## (0001) surface of AlN with three fluorine atoms for every four outermost aluminum atoms, surface Al atom (bonded to 3 N; 2.1 Å below the adsorbate-free surface's top heavy atom) beside reacted GaMe3 (split into C2H6Ga (on Al and F) and CH3 (on Al)), coverage = 1.00/nm2
r²SCAN+rVV10 results
remark: the slab has an unscreened polarization field; other products may be lower
shortest Al–N bond length: 1.82 Å
max. Al-N bond distance: 1.83 Å